Simulation summary

formula & functional & result \\
\hline
film of TiAlN$_{2}$ (001) [rock salt (100)] on TiC (100) & r2SCAN+rVV10 & ideal work of separation (W$_{sep}$) 2.07 J m-2; shortest nearest-neighbor distance across the interface 2.10 Å; ΔΦ (film relative to the substrate) -3.01 eV \\
film of AgYTe$_{2}$ (100) on InP (110) & r2SCAN+rVV10 & ideal work of separation (W$_{sep}$) 0.681 J m-2; shortest nearest-neighbor distance across the interface 2.50 Å; interface dipole potential step ΔV 0.669 eV \\